Task: estimate the HSE06 hybrid DFT result for cubic antiperovskite Sr3PN.
Answer: ε_inf 6.99, real part of the refractive index 2.64, birefringence Δn 0.000, sub-bandgap reflectance 0.204 and electronic polarizability 20.2 Å³ per formula unit

Q: What does HSE06 hybrid DFT give for trigonal sodium indium chloride Na3InCl6 in P-31c?
A: The ε_inf is 2.59, the real part of the refractive index is 1.61, the birefringence Δn is 0.018, the sub-bandgap reflectance is 0.054 and the electronic polarizability is 20.6 Å³ per formula unit.

Task: estimate the r2SCAN+U and HSE06 result for perovskite FeTiO3 in Pnma (remark: has imaginary modes).
Answer: ε_inf 6.11, real part of the refractive index 2.47, birefringence Δn 0.022, sub-bandgap reflectance 0.180, electronic polarizability 7.63 Å³ per formula unit and maximum polar-mode LO frequency ω_LO 759 cm⁻¹
In experiments on FeTiO3 (ilmenite, R-3), the refractive index is 2.7 (at 589 nm, in the basal plane).

Task: estimate the HSE06 hybrid DFT result for monoclinic PrB3O6 in C2/c.
Answer: ε_inf 3.03, real part of the refractive index 1.74, birefringence Δn 0.095, sub-bandgap reflectance 0.073 and electronic polarizability 9.96 Å³ per formula unit

Q: What does HSE06 hybrid DFT give for trigonal GaAlSeS in P3m1?
A: The ε_inf is 5.79, the real part of the refractive index is 2.41, the birefringence Δn is 0.340, the sub-bandgap reflectance is 0.170 and the electronic polarizability is 13.6 Å³ per formula unit.

Task: estimate the HSE06 hybrid DFT result for rhombohedral RbIn3Cr2O8(OH)6 in R-3m.
Answer: ε_inf 2.99, real part of the refractive index 1.73, birefringence Δn 0.018, sub-bandgap reflectance 0.071 and electronic polarizability 30.5 Å³ per formula unit

Task: estimate the HSE06 hybrid DFT result for Sr6HfO8 in Fm-3m.
Answer: ε_inf 3.20, real part of the refractive index 1.79, birefringence Δn 0.000, sub-bandgap reflectance 0.080 and electronic polarizability 26.3 Å³ per formula unit

Q: What does HSE06 hybrid DFT give for SmMg2H7 in P41212?
A: The ε_inf is 5.66, the real part of the refractive index is 2.38, the birefringence Δn is 0.025, the sub-bandgap reflectance is 0.167 and the electronic polarizability is 13.0 Å³ per formula unit.

Q: What does HSE06 hybrid DFT give for InPSeS3 in P1?
A: The ε_inf is 5.36, the real part of the refractive index is 2.32, the birefringence Δn is 0.094, the sub-bandgap reflectance is 0.157 and the electronic polarizability is 21.2 Å³ per formula unit.

Task: estimate the r2SCAN meta-GGA result for orthorhombic copper indium zirconium sulfide CuInZrS3 in Cmcm.
Answer: ε_inf 11.2, real part of the refractive index 3.34, birefringence Δn 0.291, sub-bandgap reflectance 0.291, electronic polarizability 23.4 Å³ per formula unit and maximum polar-mode LO frequency ω_LO 328 cm⁻¹

Q: What does r2SCAN+U and HSE06 give for pyroxene NaGe2VO6?
A: The ε_inf is 3.39, the lattice contribution to the permittivity ε_latt is 5.68, the real part of the refractive index is 1.84, the birefringence Δn is 0.056, the sub-bandgap reflectance is 0.087 and the electronic polarizability is 12.2 Å³ per formula unit.

Q: What does r2SCAN and r2SCAN+rVV10 give for tetragonal cadmium beryllium telluride CdBe4Te5 in I-4m2?
A: The ε_inf is 7.10, the lattice contribution to the permittivity ε_latt is 1.89, the real part of the refractive index is 2.67, the birefringence Δn is 0.043, the sub-bandgap reflectance is 0.206 and the electronic polarizability is 39.3 Å³ per formula unit.